Computed values

| formula | functional | remark | E_th (thermochemical, 0 K) [eV] |
|---|---|---|---|
| gas-phase DEA reaction CHF2 + e⁻ → CF2 + H⁻ | r2SCAN-D4//ωB97X-D3(BJ) | not checked against measurements | 2.28 |
| gas-phase dissociative electron attachment e⁻ + AlH2(SiMe3) → AlH(SiMe3) + H⁻ | PBE0-D3(BJ)//ωB97X-D3(BJ) | not checked against measurements | 2.68 |